DFT results

Task: estimate the PBE0-D3(BJ)//ωB97X-D3(BJ) result for the post-reaction complex of the ligand exchange RuF5 + TiCl4 → RuClF4 + TiCl3F in the gas phase (quartet electronic state) (remark: not checked against measurements).
Answer: relative enthalpy at 298 K (vs. separated reactants) -179.5 kJ mol⁻¹

Q: What does r2SCAN-D4//ωB97X-D3(BJ) give for the product complex of the gas-phase protolysis Hf(N(CH3)2)3Cp + CH3OH → Hf(N(CH3)2)2(CH3O)Cp + HN(CH3)2 (in the singlet electronic state) (remark: not checked against measurements)?
A: The relative enthalpy at 298 K (vs. separated reactants) is -106.5 kJ mol⁻¹.

Q: What does PBE0-D3(BJ)//ωB97X-D3(BJ) give for the product complex of the gas-phase reaction Hf(CH3)2Cp2 + HOSiH2OSiH2OH → Hf(OSiH2OSiH2OH)(CH3)2Cp + CpH (singlet; path: direct proton transfer from the second OH; second reactant: a molecular model of a pair of neighbouring silanols; surface modeled: silica) (remark: not checked against measurements)?
A: The relative enthalpy at 298 K (vs. separated reactants) is -42.8 kJ mol⁻¹.

Q: What does PBE0-D3(BJ)//ωB97X-D3(BJ) give for the product complex of the gas-phase ligand exchange Sc(N(CH3)2)3 + Al(CH3)3 → Sc(N(CH3)2)2(CH3) + Al(N(CH3)2)(CH3)2 (in the singlet electronic state) (remark: not checked against measurements)?
A: The relative enthalpy at 298 K (vs. separated reactants) is -222.6 kJ mol⁻¹.

Q: What does r2SCAN-D4//ωB97X-D3(BJ) give for the reactant complex of the gas-phase abstraction Rh(MeCp)(chd) + Cl → Rh(cyclo[CH2CHCHCHCHCH])(MeCp) + HCl (doublet; chd: 1,3-cyclohexadiene) (remark: not checked against measurements)?
A: The relative enthalpy at 298 K (vs. separated reactants) is -189.9 kJ mol⁻¹.

Q: What does ωB97M-V//ωB97X-D3(BJ) give for the complex between the products Pt(NH2NH)F5 and HF of the gas-phase PtF6 + N2H4 protolysis (triplet state) (remark: not checked against measurements; strong spin-orbit coupling is left out)?
A: The relative enthalpy at 298 K (vs. separated reactants) is -391.3 kJ mol⁻¹.

Task: estimate the PBE0-D3(BJ)//ωB97X-D3(BJ) result for the reactant complex of the gas-phase protolysis NbI5 + CH3CH(CH3)OH → Nb(CH3CH(CH3)O)I4 + HI (singlet) (remark: not checked against measurements).
Answer: relative enthalpy at 298 K (vs. separated reactants) -72.1 kJ mol⁻¹

Task: estimate the ωB97M-V//ωB97X-D3(BJ) result for the pre-reactive complex in the gas-phase reaction of PtF6 with HN(CH3)2 forming Pt(N(CH3)2)F5 and HF (triplet state) (remark: not checked against measurements; strong spin-orbit coupling is left out).
Answer: relative enthalpy at 298 K (vs. separated reactants) -294.7 kJ mol⁻¹

Q: What does r2SCAN-D4//ωB97X-D3(BJ) give for the post-reaction complex of the ligand exchange HfH3(CH3O) + SiH4 → HfH4 + SiH3OCH3 in the gas phase (in the singlet electronic state) (remark: not checked against measurements)?
A: The relative enthalpy at 298 K (vs. separated reactants) is 59.6 kJ mol⁻¹.

Task: estimate the PBE0-D3(BJ)//ωB97X-D3(BJ) result for the post-reaction complex of the ligand exchange TaH2I3 + AlH3 → TaH3I2 + AlH2I in the gas phase (in the singlet electronic state) (remark: not checked against measurements).
Answer: relative enthalpy at 298 K (vs. separated reactants) -173.8 kJ mol⁻¹

Task: estimate the PBE0-D3(BJ)//ωB97X-D3(BJ) result for the reactant complex of the gas-phase addition Mo((CH3)3CN)2Cl2 + H2O → Mo((CH3)3CNH)((CH3)3CN)(OH)Cl2 (in the singlet electronic state) (remark: not checked against measurements).
Answer: relative enthalpy at 298 K (vs. separated reactants) -36.5 kJ mol⁻¹

Task: estimate the ωB97M-V//ωB97X-D3(BJ) result for the post-reaction complex of the ligand exchange TaH3(CH3O)2 + AlH3 → TaH4(CH3O) + AlH2(CH3O) in the gas phase (in the singlet electronic state) (remark: not checked against measurements).
Answer: relative enthalpy at 298 K (vs. separated reactants) -144.0 kJ mol⁻¹